Simulation summary

Formula & Space group & Method & Remark & Result \\
\hline
hafnium diselenide & Fddd, No. 70 & LDA & doubtful: it includes the strain energy of another functional's geometry & formation enthalpy -1.27 eV per atom \\
Ag$_2$LiRbTe$_2$ & P$\bar{3}$m1, No. 164 & GGA-PBEsol & - & harmonic average of the effective mass of holes over crystal directions 0.189 m_0 \\
calcium thioaluminate & Cccm, No. 66 & r²SCAN & - & mean atomic volume 22.0 Å3/atom \\
LaNaTe$_2$ & P$\bar{3}$m1, No. 164 & GGA-PBEsol & - & mean atomic volume 34.1 Å3/atom \\